Calculated properties

ZnSiAs2 in #160, at 6 GPa; PET-OMat-S (machine-learned potential) (remark: without LO-TO splitting); ω_max(Γ) 451 1/cm
Au2C in #194; PET-OMat-S (machine-learned potential) (remark: without LO-TO splitting); ω_max(Γ) 233 1/cm